BaO(100) (Fm-3m) on a LaN(100) (Fm-3m) substrate
functional: r2SCAN+rVV10
separation work: 1.18 J/m2
shortest nearest-neighbour distance across the interface: 2.60 Å
interface dipole potential step ΔV: -1.73 eV

Hf5Si3(10-10) (P6_3/mcm) on a Ta4AlC3(0001) (P6_3/mmc) substrate
functional: r2SCAN+rVV10
separation work: 4.37 J/m2
shortest nearest-neighbour distance across the interface: 2.63 Å
contact potential difference V_CPD: -0.360 eV

ZrO2(001) (P4_2/nmc) on a GeSb2Te4(0001) (R-3m) substrate, coincidence cell 2
functional: r2SCAN+rVV10
separation work: 0.319 J/m2
shortest nearest-neighbour distance across the interface: 3.26 Å
interface dipole potential step ΔV: 0.130 eV

V3Sn(111) (Pm-3n) on an YGa2(0001) (P6/mmm) substrate
functional: r2SCAN+rVV10
separation work: 3.90 J/m2
shortest nearest-neighbour distance across the interface: 2.62 Å
contact potential difference V_CPD: -0.346 eV

MnAl(101) (P4/mmm) on a Ru(0001) (P6_3/mmc) substrate
functional: r2SCAN+rVV10
separation work: 5.03 J/m2
shortest nearest-neighbour distance across the interface: 2.64 Å
contact potential difference V_CPD: -0.537 eV

Mg(0001) (P6_3/mmc) on a NbN(10-10) (P-6m2) substrate, coincidence cell 4
functional: r2SCAN+rVV10
separation work: 1.83 J/m2
shortest nearest-neighbour distance across the interface: 2.06 Å
contact potential difference V_CPD: -1.68 eV

ZrW2(110) (Fd-3m) on a CdZnTe2(100) (P-4m2) [zincblende (110)] substrate
functional: r2SCAN+rVV10
remark: this method failed a lab check: work of separation
separation work: 2.42 J/m2

Al(111) (Fm-3m) on a Co2Si(100) (Pnma) substrate
functional: r2SCAN+rVV10
separation work: 4.34 J/m2
shortest nearest-neighbour distance across the interface: 2.25 Å
contact potential difference V_CPD: 0.0749 eV

P63/mcm Ti5Si3(10-10) on P-31m BaSb2O6(10-11)
functional: r2SCAN+rVV10
remark: this method failed a lab check: work of separation
separation work: 4.19 J/m2

MgF2(101) (P4_2/mnm) on a BaNiO3(10-10) (P6_3/mmc) substrate
functional: r2SCAN+rVV10
separation work: 0.633 J/m2
shortest nearest-neighbour distance across the interface: 2.20 Å
interface dipole potential step ΔV: 1.87 eV

Ge2Sb2Te5(0001) (P-3m1) on an Al2O3(0001) (R-3c) substrate
functional: r2SCAN+rVV10
separation work: 0.428 J/m2
shortest nearest-neighbour distance across the interface: 2.98 Å
interface dipole potential step ΔV: -0.675 eV

Pd3S(001) (Cmcm) on a PrHg(110) (Pm-3m) substrate
functional: r2SCAN+rVV10
separation work: 3.15 J/m2
shortest nearest-neighbour distance across the interface: 2.75 Å
contact potential difference V_CPD: 1.18 eV

Sb2Te(0001) (P-3m1) on a V(111) (Im-3m) substrate
functional: r2SCAN+rVV10
separation work: 3.00 J/m2
shortest nearest-neighbour distance across the interface: 2.64 Å
contact potential difference V_CPD: 0.178 eV

HgCdO2(100) (C2/m) on a Sr3SiO5(101) (P4/ncc) substrate
functional: r2SCAN+rVV10
separation work: 1.25 J/m2
shortest nearest-neighbour distance across the interface: 2.21 Å
interface dipole potential step ΔV: 0.762 eV

MgCl2(0001) (P-3m1) on a GaAs(110) (F-43m) substrate
functional: r2SCAN+rVV10
separation work: 0.155 J/m2
shortest nearest-neighbour distance across the interface: 3.49 Å
interface dipole potential step ΔV: -0.0523 eV

I4/mmm KrF2(101) on P63/mmc MoTe2(0001)
functional: r2SCAN+rVV10
separation work: 0.530 J/m2
shortest nearest-neighbour distance across the interface: 1.93 Å
interface dipole potential step ΔV: 3.23 eV

RuB2(110) (Pmmn) on a K2MgH4(001) (I4/mmm) substrate
functional: r2SCAN+rVV10
remark: this method failed a lab check: work of separation
separation work: 0.472 J/m2

In4Sn3O12(001) (P-1) on a NaYS2(0001) (R-3m) substrate
functional: r2SCAN+rVV10
separation work: 0.886 J/m2
shortest nearest-neighbour distance across the interface: 2.16 Å
interface dipole potential step ΔV: 2.69 eV

CuGaS2(101) (I-42d) on an Ag2GeS3(100) (Cmc2_1) substrate
functional: r2SCAN+rVV10
separation work: 0.517 J/m2
shortest nearest-neighbour distance across the interface: 2.25 Å
interface dipole potential step ΔV: 0.0114 eV

Y5Ge3(10-10) (P6_3/mcm) on a TaN(10-10) (P-62m) substrate
functional: r2SCAN+rVV10
separation work: 3.78 J/m2
shortest nearest-neighbour distance across the interface: 2.22 Å
contact potential difference V_CPD: -0.754 eV

RbF(100) (Fm-3m) on a Ge(110) (Fd-3m) substrate, coincidence cell 3
functional: r2SCAN+rVV10
separation work: 0.215 J/m2
shortest nearest-neighbour distance across the interface: 2.14 Å
interface dipole potential step ΔV: -1.98 eV

Ru(0001)/NaCl(110) (rock salt type) interface
functional: r2SCAN+rVV10
remark: this method failed a lab check: a work of adhesion's change between two substrates
ideal work of separation (W_sep): 0.650 J/m2
work of adhesion W_ad (at most 2γ_metal): 0.647 J/m2
wetting angle: 143 °

P6/mmm ThIr5(0001) on R3m InSe(0001)
functional: r2SCAN+rVV10
remark: this method failed a lab check: work of separation
separation work: 1.33 J/m2

P4/nmm BaZrN2(001) on C2/m Ga2O3(100)
functional: r2SCAN+rVV10
separation work: 0.958 J/m2
shortest nearest-neighbour distance across the interface: 2.02 Å
interface dipole potential step ΔV: -2.83 eV

V3Ge(100) (Pm-3n) on a Ru(0001) (P6_3/mmc) substrate, coincidence cell 3
functional: r2SCAN+rVV10
separation work: 4.93 J/m2
shortest nearest-neighbour distance across the interface: 2.49 Å
contact potential difference V_CPD: -0.929 eV

Cr2AlC(0001) (P6_3/mmc) on a Ta2B(001) (I4/mcm) substrate
functional: r2SCAN+rVV10
separation work: 5.69 J/m2
shortest nearest-neighbour distance across the interface: 1.90 Å
contact potential difference V_CPD: -0.472 eV

Bi2Ru2O7(111) (Fd-3m) on a Cu(111) (Fm-3m) substrate
functional: r2SCAN+rVV10
separation work: 1.88 J/m2
shortest nearest-neighbour distance across the interface: 2.00 Å
contact potential difference V_CPD: 0.561 eV

LiPb(11-20) (R-3m) on a CoSi2(110) (Fm-3m) substrate
functional: r2SCAN+rVV10
separation work: 1.67 J/m2
shortest nearest-neighbour distance across the interface: 2.54 Å
contact potential difference V_CPD: -1.21 eV

Co(100) (Fm-3m) on a NbB(010) (Cmcm) substrate, coincidence cell 4
functional: r2SCAN+rVV10
separation work: 4.43 J/m2
shortest nearest-neighbour distance across the interface: 2.40 Å

CaO(100) (Fm-3m) on an In2Ge2O7(110) (C2/m) substrate, coincidence cell 2
functional: r2SCAN+rVV10
separation work: 1.30 J/m2
shortest nearest-neighbour distance across the interface: 2.21 Å
interface dipole potential step ΔV: -2.46 eV

Ta2B(001) (I4/mcm) on a LaCuOS(001) (P4/nmm) substrate
functional: r2SCAN+rVV10
remark: this method failed a lab check: work of separation
separation work: 2.67 J/m2

I41/amd Sn(110) on R-3m PtCoO2(01-12), fit 3
functional: r2SCAN+rVV10
separation work: 1.64 J/m2
shortest nearest-neighbour distance across the interface: 2.16 Å
contact potential difference V_CPD: -0.510 eV